| Formula | Symmetry | Case | Functional | Remark | Result |
|---|---|---|---|---|---|
| SrCaIrPtSn4 | Amm2 | - | SevenNet-l3i5 (machine-learned potential) | - | isotropic aggregate V<sub>S</sub> 1.314 km/s; Debye temperature from elastic constants 152.6 K |
| CsH<sub>3</sub>Li<sub>2</sub>O<sub>3</sub> | P2<sub>1</sub>/m, #11 | P<sub>O</sub> center (site 2 of 3), P doping level: 8.33% | GW (G0W0@r2SCAN) | - | calculated E<sub>gap</sub> (HOMO-LUMO) 3.158 eV |
| As<sub>2</sub>Cs<sub>2</sub>Ga<sub>2</sub>O(110) | C2/m, #12 | film 3.8 angstroms in thickness | DFT-LDA | - | ionisation energy 3.17 eV |
| AsAuLa(11-20) | P6<sub>3</sub>/mmc, #194 | film 4.4 angstroms in thickness | N12 | - | DOS within ~0.2 eV of E<sub>F</sub> 0.735 states/eV per atom |
| LaMg<sub>3</sub> | - | thin film exposing the (0001) face, approx. thickness 8 Å, Cd instead of the outermost La | r2SCAN meta-GGA | doubtful | DOS within ~0.2 eV of E<sub>F</sub> 0.560 states/eV per atom |
| CrPt<sub>2</sub>Rh<sub>3</sub> | Cm, #8 | - | DFT (PBEsol) | - | density 15.21 g/cm3; mean distance to the closest neighbouring atom 2.582 Å; lattice parameter along the a axis 10.01 Å; unit-cell parameter b 2.687 Å; cell length c 6.307 Å; conventional-cell β 104.9 degrees |
| AuCl<sub>4</sub>K<sub>5</sub>(010) | C2/m, #12 | film 4.4 angstroms in thickness | PET-OMat-S (machine-learned potential) | - | surface formation energy 0.19 J/m^2 |
| C<sub>4</sub>Si<sub>3</sub>W | Cm, #8 | - | SG4 | - | calculated bandgap energy 0.00 eV |
| AlBa<sub>3</sub>N<sub>3</sub>(11-20) | P6<sub>3</sub>/m, #176 | film 8.0 angstroms in thickness | r2SCAN meta-GGA | - | mean distance to the closest neighbouring atom 2.107 Å; extent of the slab's atomic coordinates along the surface normal 8.284 Å; minimum interatomic distance 1.805 Å |
| Co<sub>2</sub>NiTe<sub>4</sub> | I4<sub>1</sub>/amd, #141 | Ni<sub>i</sub><sup>0</sup> center, 28-atom supercell, elemental reference states | r2SCAN+rVV10 | doubtful: it includes the strain energy of another functional's geometry | E<sub>form</sub> 0.36 eV |
| CaMgSn2P4O16 | C2/m | - | HSE06 hybrid DFT | doubtful: it includes the strain energy of another functional's geometry | ΔH<sub>mix</sub> relative to CaSnP<sub>2</sub>O<sub>8</sub> (C2/m) and MgSnP<sub>2</sub>O<sub>8</sub> (C2/m) 19.98 meV per atom |
| Li2SrSe2 | P-3m1 | (11-20) surface, 8.6 Å film | DFT (PBEsol) | - | surface formation energy 0.59 J/m^2 |
| Au3Ag3Al2 | P-62m | (10-10) surface, 18.8 Å film | HSE06 hybrid DFT | - | electron work function 4.55 eV |
| V4Mo | - | (0001) film, about 9 Å thick ({111} on the underlying cubic axes) | HSE06 hybrid DFT | - | calculated bandgap energy 0.00 eV |
| AlGa<sub>4</sub>In(010) | C2/m, #12 | film 9.6 angstroms in thickness | DFT (PBEsol) | doubtful | DOS within ~0.2 eV of E<sub>F</sub> 0.339 states/eV per atom |
| B<sub>2</sub>MoSc | Amm2, #38 | Sc<sub>Mo</sub><sup>0</sup> center, 28-atom supercell, elemental reference states | DFT (PBEsol) | - | E<sub>form</sub> 0.68 eV |